Calculated properties

When gaseous Ga(C2H5)Cl2 is calculated with ωB97X-D3(BJ), the permanent electric dipole moment (μ) is 3.03 D.
We ran r2SCAN meta-GGA on vacancy-assisted Au migration in molybdenum silicide Mo3Si [Pm-3n] (on Mo's site, paired with a vacancy of Mo, rich limits set by the pure elements or spontaneous vacancies, ignoring other compounds) (remark: this method missed its lab check; an upper bound; diffusion in real samples may be far faster) and found that its diffusion activation energy at the equilibrium vacancy concentration under Mo-rich conditions is 3.81 eV and its diffusion activation energy at the equilibrium vacancy concentration under Si-rich conditions is 3.37 eV.